First-principles data

Formula & Symmetry & Case & Method & Remark & Result \\
\hline
cubic Pt & Fm-3m & adsorbed atomic H on the (111) surface, unreconstructed, with the B step (close-packed, with a triangular microfacet), on the vicinal (332) surface with terraces 12.8 Å wide, one H per 8.3 Å of step, with H at the step, bonded to 1 Pt of the step's edge & DFT (PBEsol) & - & height h above the ideal (unrelaxed) step edge 1.39 angstrom; lateral offset from the unrelaxed step edge toward the lower terrace 0.45 angstrom; nearest H–Pt separation 1.57 angstrom \\
gas-phase complex formed between TiCl4 and (CH3)2NNH2 before protolysis releases HCl and leaves Ti(CH3N(CH3)NH)Cl3 & - & singlet & ωB97M-V//ωB97X-D3(BJ) & not checked against measurements & H_rel (298 K, separated reactants as zero) -73.6 kJ/mol \\
an isolated pair of neutral Se and Te atoms & - & lowest electronic state found, relative to the separate atoms & scalar-relativistic PBE0 & not checked against measurements & E_int at R = 0.7 Å 872.3 eV; E_int at R = 0.8 Å 530.9 eV; E_int at R = 0.9 Å 326.1 eV; E_int at R = 1 Å 206.2 eV; E_int at R = 1.1 Å 134.3 eV; E_int at R = 1.2 Å 89.01 eV \\
SrAl2 & Imma & r2SCAN structure, axes a < c < b & DFT (PBEsol) & - & Sharvin conductance per unit area through the (001) plane 0.178 ×10¹⁵ S/m²; Sharvin conductance per unit area through the (100) plane 0.225 ×10¹⁵ S/m²; Sharvin conductance per unit area through the (010) plane 0.149 ×10¹⁵ S/m²; Sharvin conductance per unit area through the (110) plane 0.212 ×10¹⁵ S/m²; Sharvin conductance per unit area through the (101) plane 0.220 ×10¹⁵ S/m²; Sharvin conductance per unit area through the (011) plane 0.172 ×10¹⁵ S/m² \\
CdTe & - & vanadium substitutional on Cd, with the pure elements as reservoirs & r2SCAN+rVV10 with HSE06 band edges & not checked against measurements & formation energy ΔEf with the Fermi level at the center of the bandgap 0.77 eV; preferred defect charge q with the electron chemical potential at mid-gap 1 e \\
Al(111) (clean surface) & - & C atom (in C2H6Ga; bonded to 3 H and Ga; one of 2 alike) of reacted GaMe3 (split into C2H6Ga (on Al) and CH3 (on Al)), coverage 0.91 per nm² & PBEsol ΔSCF on r2SCAN+rVV10 geometries & not checked against measurements; other products may be lower & C 1s XPS chemical shift vs. gas-phase Ga(CH3)3 (C bonded to 3 H and Ga) after adding the surface's pre-adsorption work function -2.04 eV \\
a-In–Ga–Zn–O with cation ratio In:Ga:Zn = 5:1:6 & - & Zn atom (bonded to 4 O; 3.00 Å from the defect) at interstitial H (charge +1; as a hydroxyl; nearest metals Zn at 2.2 Å, Zn at 2.3 Å, Zn at 2.4 Å, In at 2.8 Å and In at 2.9 Å) & r2SCAN meta-GGA & such values missed their lab check; a learned potential made the glass & zinc-67 quadrupolar coupling C_Q 13.0 MHz; electric-field-gradient (EFG) asymmetry η 0.44 \\
cleavage of the Si–H bond in the SiH(SiH3)2–H cluster model of silicon by F⁻ in aqueous solution & - & 4 further explicit waters, etchant at 1 mol/L, associative path & LC-ωPBE-D3(BJ)/SMD//B3LYP-D4 & this method missed its lab check & Gibbs free energy of association of the separated reactants into the reactant complex at 25 °C 29.1 kJ/mol; first transition-state free energy referenced to the reactants at infinite separation (silicon–fluorine bond formation, 25 °C) 72.7 kJ/mol; Gibbs free energy of the intermediate (adduct) relative to the separated reactants at 25 °C 60.5 kJ/mol; ΔG‡ of TS2 (Si–H scission with H transfer, 25 °C) measured from the separated reactants 115.6 kJ/mol; ΔGPC relative to isolated reactants (T = 25 °C) 3.0 kJ/mol \\
the reaction cymene* + O* → cyclo[C(CH(CH3)2)CHCHC(CH2)CHCH]* + OH* on Ru(0001) & - & cymene: p-cymene & optB88-vdW//rev-vdW-DF2 & the same calculation in rev-vdW-DF2 missed its lab check & transition-state energy relative to the separately adsorbed reactants 1.34 eV \\
NH adsorbed on bare RuAl(110) & - & coverage 1.00 per nm², intact & r2SCAN+rVV10 & - & adsorption-induced deformation energy of the surface 0.22 eV; adsorbate distortion energy 0.02 eV; adsorbate-surface interaction energy relative to the deformed fragments -5.28 eV; nonlocal dispersion component of E_ads -0.13 eV; ΔE_ZPE on adsorption 0.19 eV; harmonic wavenumber of the highest-frequency adsorbate mode 3481 1/cm \\
isolated O⁰–Lu⁰ atom pair & - & lowest electronic state found, relative to the separate atoms & scalar-relativistic PBE0 & not checked against measurements & E_int at R = 0.2 Å 8988.5 eV; E_int at R = 0.25 Å 5474.7 eV; E_int at R = 0.3 Å 3552.6 eV; E_int at R = 0.35 Å 2374.4 eV; E_int at R = 0.4 Å 1628.3 eV; E_int at R = 0.45 Å 1148.8 eV \\
clean TiN (100) facet & - & H2O adsorbed on a full inhibitor layer of acetylacetone (enol) (bound by Hacac → C5H7O2* + ½ H2; 3.4 per nm²), 1.78 nm² cell, gas at 10 Pa & transition-state theory on rev-vdW-DF2//r2SCAN+rVV10 & r2SCAN+rVV10 missed its lab check on layers' densities and losses & log₁₀ of the equilibrium fractional surface coverage of the undissociated molecule at 250 °C, reactions excluded -3.5 \\